DFT results

Compound	Case	Theory	Remark	Quadrupole coupling C_Q of ⁷¹Ga [MHz]
amorphous gallium zinc oxide with an atomic Ga:Zn ratio of 2:1	Ga atom (bonded to 4 O; 3.68 Å from the defect) at interstitial H (charge +1; as a hydroxyl; nearest metals Ga at 2.3 Å, Ga at 2.6 Å, Ga at 2.7 Å, Ga at 3.1 Å and Ga at 3.3 Å)	HSE06 on r2SCAN geometries	such values missed their lab check; a learned potential made the glass; includes a lasting rearrangement of the glass	-12.1
amorphous indium gallium oxide with an atomic In:Ga ratio of 1:1	Ga atom (bonded to 4 O; 3.97 Å from the defect) at an O vacancy with one H 2.4 Å away (charge -1; as H on metal; the missing O was bonded to 1 In and 2 Ga; the metals nearest to the vacant site are Ga at 1.3 Å, In at 1.9 Å, Ga at 2.2 Å, Ga at 3.6 Å and In at 3.6 Å)	HSE06 on r2SCAN geometries	such values missed their lab check; a learned potential made the glass; metals trap two of the electrons, and in HSE06 such forms are almost never as stable as charge +1	-8.2
amorphous gallium zinc oxide with an atomic Ga:Zn ratio of 5:1	Ga atom (bonded to 6 O at 1.89 to 2.12 Å), sample 8, generated by quenching, no defect introduced	r2SCAN with semicore states	such values missed their lab check; a learned potential made the glass; the sign means little, as η is near 1	-17.0
amorphous indium gallium oxide with an atomic In:Ga ratio of 1:2	Ga atom (bonded to 4 O at 1.78 to 1.89 Å), sample 8, generated by quenching, no defect introduced	LAK on r2SCAN geometries	such values missed their lab check; a learned potential made the glass	-17.0